First-principles data

Calculations on As-site B in zinc-blende gallium arsenide (net charge -2 per defect, number density 1 x 10^20/cm^3, scattering by free charge carriers excluded) with r2SCAN + T-matrix and Boltzmann transport (remark: this method missed its lab check on dopants that give free carriers; the defect's scattering is probably a little low) yield a phononic thermal conductivity kph at 200 K of 46.4 W/m·K, a phononic thermal conductivity kph at 400 K of 24.0 W/m·K and a phononic thermal conductivity kph at 600 K of 16.0 W/m·K.